Q: What does DFT-r2SCAN give for orthorhombic dinickel silicide?
A: The plasma energy is 4.4 eV, the root mean square Fermi speed is 0.39 ×10⁶ m/s, the coupling weighted logarithmic mean phonon energy is 18 meV, the coupling weighted root mean square phonon energy is 24 meV, the lambda times mean square phonon energy is 180 meV² and the phonon energy below which half of lambda lies is 19 meV.
When it is measured, the plasma energy is 2.4 eV (optical).

Q: What does DFT-r2SCAN give for Mg2Rh4AlGe (magnesium rhodium aluminum germanide) (P4/mmm, no. 123)?
A: The plasma energy is 4.7 eV, the root mean square Fermi speed is 0.79 ×10⁶ m/s, the coupling weighted logarithmic mean phonon energy is 20 meV, the coupling weighted root mean square phonon energy is 25 meV, the lambda times mean square phonon energy is 41 meV² and the phonon energy below which half of lambda lies is 20 meV.